First-principles data

clean Co(0001) surface, surface Co atom (bonded to 9 Co, and to Br and Hf of the adsorbate; 0.1 Å above the adsorbate-free surface's top heavy atom; one of 2 alike) beside intact adsorbed HfBr4, adsorbed at an areal density of 1.19/nm²; r²SCAN+rVV10; Co-Co bond length (min): 2.45 Å; upper end of the Co–Co bond-length range: 2.50 Å; interatomic distance of the Co-Br bond (substrate to adsorbate): 2.63 Å; interatomic distance of the Co-Hf bond (substrate to adsorbate): 3.15 Å